DFT results

GeO2 (P42/mnm), Al migration by the vacancy mechanism, rutile, on Ge's site, paired with a vacancy of Ge, charge -5 | hybrid DFT (HSE06) (remark: The guest and the vacancy have formal charges of one sign, so they may repel, and be kept together only by the definition) | migration energy along [1 -1 0] 2.62 eV | max. ETS over solute jumps 1.98 eV